First-principles data

Be1 Cd2 Se1 Te3 Zn1 in Cm by HISS -> mean electron effective mass 0.17 m_e
Hf1 S4 Se2 Sn1 Ti1 in Cm by GAM (remark: doubtful: it includes the strain energy of another functional's geometry) -> formation energy -0.7 eV/atom
Ca1 N1 Rh1 in P4_2/mmc, neutral N monovacancy, 24-atom cell, from the pure elements by PBEsol -> formation energy 3.1 eV
Al2 Co2 Ni3 in C2/m, (100)-oriented surface, 7.5 Å film by HISS (remark: doubtful: the cells may be in different spin or electronic states, so their differences needn't come from the stated change) -> net magnetic moment 0.8 μB/atom
CuGe2As3 in Cm, Se substituting for As (next to 2 Cu and 2 Ge), 1 in 15 by HSE06 -> density of states within about 0.4 eV of the Fermi level 0.144 states/eV per atom
Pd5Ag, (010) film, about 12 Å thick by r²SCAN -> work function 5.1 eV
ordered AlP0.6As0.4 in C2, neutral As monovacancy, 30-atom cell by PBEsol -> theoretical widest gap near the Fermi level 0.858 eV, theoretical gap between filled and empty levels 0.021 eV
Ni1 P2 Zr2 in P6_3/mmc, (10-10)-oriented surface, 9.7 Å film by PBEsol -> work function 3.8 eV